compound  case  theory  remark  length of the shortest bond from indium to surface silicon [Å]  longest In–Si(surf) bond length [Å]  height h above the top non-H atom of the adsorbate-free slab [Å]
clean (100) surface of silicon with p(2×2) ordering of buckled dimers  In atom (bonded to 2 Si of the surface) of reacted InCl3 (split into In (on Si) and 3 × Cl (on Si)), adsorption density 0.85 nm⁻²  r2SCAN+rVV10  other products may be lower  2.69  2.70  1.4